DFT results

At the PET-OMat-S (machine-learned potential) level, the B1 lithium chloride(1 1 0) surface (d_slab = 14.3 Å) shows a γ_surf of 0.30 J/m2. At the LDA level, the orthorhombic nickel monosilicide(0 1 0) surface (Pmmn) (d_slab = 4.9 Å) (remark: doubtful: it includes the strain energy of another functional's geometry) shows a γ_surf of 2.04 J/m2.